Calculations on subsurface O_i at the N-terminated ε-TaN(101̄1) surface (1.2 O atoms/nm², most stable site up to 2.15 Å deep) with rev-vdW-DF2 (remark: this method missed its lab check on pure metals; metastable, as a structure with a displaced host atom lies lower) yield an absorption energy (O taken from gaseous H2O minus H2, negative if exothermic) of 0.14 eV and an energy relative to O on the surface of 2.46 eV. Calculations on the aqueous cleavage of the Sn-O bond of Sn(CH3)(OH)2-OSn(OH)2CH3 (a cluster model of a tin-oxo resist) by HF with H3O⁺ (3 further explicit waters, etchant at 1 mol/L, its parts already together, a path on which the metal first binds the new group) with ωB97M-V/C-PCM//B3LYP-D4 (remark: this method missed its lab check; the metal has fewer neighbors than in many solids, so may react far more easily than its film; the metal may hold too few waters; ωB97M-V's barriers on metals are below measured ones; forms with a further bridge, which can be much lower, were left out) yield a Gibbs energy barrier at 25 °C (largest rise from the reactants or any minimum reached first) of 36.7 kJ/mol and a log10 of the Eyring rate per bond in s⁻¹ (25 °C, 1 mol/L of preassociated etchant) of 6.4.